Computed values

transition-state theory on r²SCAN+rVV10 gives the etch step (*Ge)(*GeF)2GeF + H2O(g) → (*Ge)(*GeF)2Ge(OH) + HF(g) (H2O replacing F) on fluorine-terminated germanium (110) with one Ge-F bond per top-layer atom (1.36 nm² surface cell) (remark: this method missed its lab check on barriers; the products lie above the transition state) a log10 of the rate of crossing the barrier in s⁻¹ (from the gas at 1 Torr, per free site, 25 °C) of 4.3, a log10 of the rate of crossing the barrier in s⁻¹ (from the gas at 1 Torr, per free site, 250 °C) of 3.0, a log10 of the rate of crossing the barrier in s⁻¹ (from the gas at 1 Torr, per free site, 600 °C) of 2.3, a log10 of the rate constant of crossing the barrier in s⁻¹ (from the adsorbed state, 25 °C) of 5.7, a log10 of the rate constant of crossing the barrier in s⁻¹ (from the adsorbed state, 250 °C) of 8.3 and a log10 of the rate constant of crossing the barrier in s⁻¹ (from the adsorbed state, 600 °C) of 9.6. transition-state theory on r²SCAN+rVV10 gives the reaction In-O-H* + ZnEt2 → In-O-ZnEt* + C2H6 (next cycle's ligand exchange; following O-H* + InMe3 → O-InMe2* + CH4 and then O-InMe2* + H2O → O-InMe(OH)* + CH4 and then O-InMe(OH)* + H2O → O-In(OH)2* + CH4; the grafted In is bonded to one O and one OH of the surface) on α-cristobalite SiO2(101) at a hydroxyl coverage of 4.9 nm⁻² (one OH per silanol Si) (1.63 nm² supercell) (remark: this method missed its lab check on barriers; the starting surface has a lower form) a log10 of the rate of crossing the barrier in s⁻¹ (from the gas at 1 Torr, per free site, 100 °C) of 1.1, a log10 of the rate of crossing the barrier in s⁻¹ (from the gas at 1 Torr, per free site, 200 °C) of 0.8, a log10 of the rate of crossing the barrier in s⁻¹ (from the gas at 1 Torr, per free site, 300 °C) of 0.7, a log10 of the rate of crossing the barrier in s⁻¹ (from the gas at 1 Torr, per free site, 400 °C) of 0.6, a log10 of the rate constant of crossing the barrier in s⁻¹ (from the adsorbed state, 100 °C) of 3.6 and a log10 of the rate constant of crossing the barrier in s⁻¹ (from the adsorbed state, 200 °C) of 5.3.